DFT results

Q: What does AM05 give for Co2PtNi4(010) (space group Imm2) (t_film = 7.0 Å)?
A: The magnetic moment is 0.98 Bohr magnetons per atom.

Q: What does HSE06 hybrid DFT give for a two-dimensional crystal of platinum ditelluride?
A: The electron affinity is 3.89 eV.

Task: estimate the SOGGA11 result for tantalum at the tungsten position in WMo5Co7 (space group R3m) (on 1 of 4 sublattice sites).
Answer: DOS near EF (about ±0.4 eV) 1.209 states/eV per atom, spin polarization near the Fermi level -2.82 %, net spin magnetic moment per cell 4.066 μ_B and maximum local spin moment 0.612 μ_B

Task: estimate the GGA-PBEsol result for Ti4Co3Pd (space group R-3m).
Answer: magnetic moment 0.18 Bohr magnetons per atom

Q: What does PET-MAD-S 1.6 (machine-learned potential) give for Pb4SnSe4Te(11-20) (space group R-3m) (t_film = 4.3 Å)?
A: The E_surf is 0.20 J m-2.

Q: What does r2SCAN meta-GGA give for FeOs2RuAl8 (space group Pm)?
A: The theoretical density is 7.572 g cm⁻³, the nearest-neighbor distance averaged over all atoms is 2.548 Å, the cell parameter a is 5.049 Å, the unit-cell parameter b is 4.119 Å, the c is 7.950 Å and the ∠(a, c) of the conventional cell is 92.21 °.

Task: estimate the HSE06 hybrid DFT result for silicon at the arsenic position in Ga4NPAs2 (space group P-4m2) (on 1 of 8 sublattice sites).
Answer: computed highest occupied to lowest unoccupied eigenvalue gap 0.000 eV

Task: estimate the PET-OMat-S (machine-learned potential) result for BaMg5Pt2 (space group Immm).
Answer: G_Hill 20.16 GPa, VRH-averaged elastic modulus E 52.15 GPa, Poisson's ratio (Hill) 0.293, longitudinal wave velocity of the polycrystalline aggregate 3.504 km s⁻¹, polycrystalline transverse sound velocity 1.895 km s⁻¹ and Debye temperature ΘD from the average sound velocity 218.3 K

Task: estimate the vdW-DF-cx result for a neutral missing selenium atom (site 9 of 9) in Hf4SnSe9Te (space group Cm) (30-atom cell, chemical potentials of the pure elements) (remark: doubtful: it includes the strain energy of another functional's geometry).
Answer: defect formation enthalpy ΔHf 2.99 eV

Task: estimate the GGA-PBEsol result for hafnium at the indium position in TlSe-type InGaTe2 (on 1 of 8 sublattice sites) (remark: doubtful: the cell's symmetry or starting geometry may have kept it from a lower structure).
Answer: substitutional energy 0.63 eV

Q: What does GGA-PBEsol give for the (110) surface of NaCoF3 (space group Cmcm) (11.4 Å film) (remark: doubtful: the cell isn't fully relaxed)?
A: The E_surf is 0.60 J m-2.

Q: What does GGA-PBEsol give for hexagonal close-packed aluminium(10-11) (t_film = 19.6 Å)?
A: The DOS near EF (about ±0.2 eV) is 0.405 states/eV per atom.